Simulation summary

1. AlMe2Cl adsorbed on bare β-Si3N4(0001), coverage 0.67 per nm², reacted: split into Al (on N), 2 × CH3 (on Si) and Cl (on Si), 2 Al-C and 1 Al-Cl bonds opened: HSE06-D3//r²SCAN+rVV10 (remark: not checked against measurements; counts from the monomer, though the vapour can be largely dimers; the surface is metastable, as it has a lower form; other products may be lower) energy of reactive adsorption from the gas phase, negative for exothermic adsorption -7.60 eV
2. SiMe3(NHSiMe3) adsorbed on bare Ir(111), coverage 0.98 per nm², reacted: split into Si2C4H13N (on Ir) and 2 × CH3 (on Ir), 2 Si-C bonds opened: r²SCAN+rVV10 (remark: this method missed its lab check; other products may be lower) energy of reactive adsorption from the gas phase, negative for exothermic adsorption -1.61 eV
3. adsorbed ZrCl<sub>4</sub> on bare Ti(0001), coverage 0.84 per nm², reacted: split into ZrCl2 (on Ti) and 2 × Cl (on Ti), 2 Zr-Cl bonds opened: rev-vdW-DF2 (remark: the same calculation in r2SCAN+rVV10 missed its lab check; the program warned about an electronic state; other products may be lower) energy of reactive adsorption from the gas phase, negative for exothermic adsorption -5.50 eV
4. HF on an a-HfO<sub>2</sub> surface with an OH density of 6.7 nm⁻², coverage 0.84 per nm², reacted: split into F (on Hf) and H (on O), 1 F-H bond opened: RPBE-D3//r²SCAN+rVV10 (remark: not checked against measurements; one small patch, and a learned potential made the glass; other products may be lower) energy of reactive adsorption from the gas phase, negative for exothermic adsorption -1.22 eV
5. SiH3(NiPr2) adsorbed on bare AlN(10-10), coverage 1.08 per nm², reacted: split into SiC6H16N (on Al and N) and H (on Al), 1 Si-H bond opened: r²SCAN+rVV10 (remark: not checked against measurements; other products may be lower) energy of reactive adsorption from the gas phase, negative for exothermic adsorption -3.68 eV
6. Ti(OiPr)4 adsorbed on bare anatase TiO2(101), coverage 0.52 per nm², reacted: split into TiC9H21O3 (on O and Ti) and C3H7O (on Ti), 1 Ti-O bond opened: HSE06-D3//r²SCAN+rVV10 (remark: not checked against measurements; other products may be lower) energy of reactive adsorption from the gas phase, negative for exothermic adsorption -3.28 eV
7. NF3 adsorbed on amorphous Al2O3 with 7.2 F per nm², coverage 0.90 per nm², reacted: split into NO (with O from the surface, unbound) and 3 × F (on Al), 3 F-N bonds opened: RPBE-D3//r²SCAN+rVV10 (remark: not checked against measurements; one small patch, and a learned potential made the glass; the surface is metastable, as it has a lower form; other products may be lower) energy of reactive adsorption from the gas phase, negative for exothermic adsorption -4.31 eV
8. HCl adsorbate on a clean ZrN(100) substrate, coverage 0.73 per nm², reacted: split into Cl (on Zr) and H (on Zr), 1 Cl-H bond opened: vdW-DF2 (remark: the same calculation in r2SCAN+rVV10 missed its lab check) energy of reactive adsorption from the gas phase, negative for exothermic adsorption -2.85 eV
9. CF<sub>2</sub> adsorbed on amorphous SiO<sub>2</sub> with 4.1 F per nm², coverage 0.69 per nm², reacted: its C on 1 O and 1 Si, inserted into a surface bond, and in the surface 1 Si-O bond opened: RPBE-D3//r²SCAN+rVV10 (remark: not checked against measurements; one small patch, and a learned potential made the glass; the surface is metastable, as it has a lower form; other products may be lower) energy of reactive adsorption from the gas phase, negative for exothermic adsorption -1.30 eV
10. CF2 adsorbed on Si0.5Ge0.5(100)-(2×1), with one H on each dimer atom, coverage 0.82 per nm², reacted: its C on 1 Ge and 1 Si, inserted into a surface bond, and in the surface 1 Ge-Si bond opened: RPBE-D3//r²SCAN+rVV10 (remark: not checked against measurements; one random arrangement of the alloy; other products may be lower) energy of reactive adsorption from the gas phase, negative for exothermic adsorption -2.00 eV
11. adsorbed SiH<sub>2</sub>Cl<sub>2</sub> on bare Al(111), coverage 0.91 per nm², reacted: split into SiH2Cl (on Al) and Cl (on Al), 1 Si-Cl bond opened: vdW-DF2 (remark: the same calculation in r2SCAN+rVV10 missed its lab check; the product may have another structure in this method; other products may be lower) energy of reactive adsorption from the gas phase, negative for exothermic adsorption -0.90 eV
12. SiCl<sub>4</sub> adsorbate on a clean amorphous InGaZnO<sub>4</sub> substrate, coverage 0.86 per nm², reacted: split into SiCl3 (on O and Zn) and Cl (on Ga), 1 Si-Cl bond opened: ωB97M-V//r²SCAN+rVV10 (remark: not checked against measurements; one small patch, and a learned potential made the glass; other products may be lower) energy of reactive adsorption from the gas phase, negative for exothermic adsorption -3.19 eV
13. HBr adsorbed on hydroxylated hexagonal La2O3(0001), with 10.0 OH per nm², coverage 0.83 per nm², reacted: split into Br (on La) and H (on O), 1 Br-H bond opened: HSE06-D3//r²SCAN+rVV10 (remark: not checked against measurements; one of several forms of this termination; the surface is metastable, as it has a lower form; other products may be lower) energy of reactive adsorption from the gas phase, negative for exothermic adsorption -2.53 eV
14. GaMe3 adsorbed on W(110), with half a layer of O in threefold hollows (2×1), coverage 0.88 per nm², reacted: split into GaC2H6 (on W) and CH3 (on W), 1 Ga-C bond opened: rev-vdW-DF2 (remark: not checked against measurements; other products may be lower) energy of reactive adsorption from the gas phase, negative for exothermic adsorption -1.54 eV
15. Si(nPr)Cl3 adsorbed on bare Cu2O(111), coverage 0.81 per nm², reacted: split into SiC3H7Cl2 (on Cu and O) and Cl (on Cu), 1 Si-Cl bond opened: ωB97M-V//r²SCAN+rVV10 (remark: not checked against measurements; other products may be lower) energy of reactive adsorption from the gas phase, negative for exothermic adsorption -2.83 eV
16. SF4 adsorbed on bare cubic TaN(100), distorted, coverage 0.65 per nm², reacted: split into S (on Ta) and 4 × F (on Ta), 4 S-F bonds opened: r²SCAN+rVV10 (remark: this method missed its lab check; the thin slab distorts; the surface is metastable, as it has a lower form) energy of reactive adsorption from the gas phase, negative for exothermic adsorption -13.49 eV
17. NH2 adsorbed on Si(100)-(2×1), with one H on each dimer atom, coverage 0.85 per nm², reacted: its N on 2 Si, inserted into a surface bond, and in the surface 1 Si-Si bond opened: rev-vdW-DF2//r²SCAN+rVV10 (remark: not checked against measurements; electrons probably enter the slab's conduction band, so it's sensitive to the cell and method; other products may be lower) energy of reactive adsorption from the gas phase, negative for exothermic adsorption -2.23 eV
18. HfCl<sub>4</sub> adsorbate on a hydroxylated Y<sub>2</sub>O<sub>3</sub>(111) surface (bixbyite structure) with a bridging OH coverage of 3.1 per nm², coverage 0.52 per nm², reacted: split into HfCl3 (on O and Y) and Cl (on Y), 1 Hf-Cl bond opened: r²SCAN+rVV10 (remark: not checked against measurements; other products may be lower) energy of reactive adsorption from the gas phase, negative for exothermic adsorption -5.45 eV
19. CO precursor or reactant on an unpassivated α-MoO<sub>3</sub>(010) surface, coverage 0.77 per nm², reacted: CO2 (with O from the surface, unbound): rev-vdW-DF2//r²SCAN+rVV10 (remark: other products may be lower) energy of reactive adsorption from the gas phase, negative for exothermic adsorption -0.29 eV
20. CF/Ge(100)-p(2×2), clean surface with buckled dimers, coverage 0.78 per nm², reacted: its C on 2 Ge, inserted into a surface bond, and in the surface 1 Ge-Ge bond opened: HSE06-D3//r²SCAN+rVV10 (remark: the same calculation in r2SCAN+rVV10 missed its lab check; other products may be lower) energy of reactive adsorption from the gas phase, negative for exothermic adsorption -2.64 eV
21. adsorbed Si<sub>2</sub>Cl<sub>6</sub> on bare Cu(111), coverage 1.14 per nm², reacted: split into Si2Cl5 (on Cu) and Cl (on Cu), 1 Si-Cl bond opened: rev-vdW-DF2 (remark: the same calculation in r2SCAN+rVV10 missed its lab check; other products may be lower) energy of reactive adsorption from the gas phase, negative for exothermic adsorption -1.52 eV
22. SiH<sub>2</sub>Cl<sub>2</sub> adsorbate on a clean GaAs(110) substrate, coverage 0.74 per nm², reacted: split into SiH2Cl (on As) and Cl (on Ga), 1 Si-Cl bond opened: ωB97M-V//r²SCAN+rVV10 (remark: the same calculation in r2SCAN+rVV10 missed its lab check; other products may be lower) energy of reactive adsorption from the gas phase, negative for exothermic adsorption -1.20 eV
23. F2 adsorbed on bare Pt(111), coverage 0.94 per nm², reacted: split into 2 × F (on Pt), 1 F-F bond opened: rev-vdW-DF2 (remark: the same calculation in r2SCAN+rVV10 missed its lab check) energy of reactive adsorption from the gas phase, negative for exothermic adsorption -3.79 eV
24. SiCl4 adsorbed on GaN(0001), with three F for every four top Ga atoms, coverage 0.95 per nm², reacted: split into SiCl3 (on F) and Cl (on Ga), 1 Si-Cl bond opened: r²SCAN+rVV10 (remark: not checked against measurements; the slab has an unscreened polarization field; other products may be lower) energy of reactive adsorption from the gas phase, negative for exothermic adsorption -1.78 eV